* a free-standing (001) film of 10 cation layers cut from rutile (P42/mnm) TiO2, 2×2 cell, with 4 HF taken up on each face per 84 Å² cell: r²SCAN+rVV10 (remark: not checked against measurements) deviation of the cation interplanar spacing d_1,2 from its bulk value (planes indexed from the surface, averaged over the two film surfaces) -18.9 %, deviation of the cation interplanar spacing d_2,3 from its bulk value (planes indexed from the surface, averaged over the two film surfaces) 17.5 %, deviation of the cation interplanar spacing d_3,4 from its bulk value (planes indexed from the surface, averaged over the two film surfaces) -14.6 %, deviation of the cation interplanar spacing d_4,5 from its bulk value (planes indexed from the surface, averaged over the two film surfaces) 14.1 %, deviation of the cation interplanar spacing d_5,6 from its bulk value (planes indexed from the surface, averaged over the two film surfaces) -13.2 %
* a free-standing (101) film of 3 cation layers cut from monoclinic (P21/c) HfO2, bare: r²SCAN+rVV10 (remark: this method missed its lab check; the film left that phase as it relaxed, and what it became depends on the search) deviation of the cation interplanar spacing d_1,2 from its bulk value (planes indexed from the surface, averaged over the two film surfaces) -34.7 %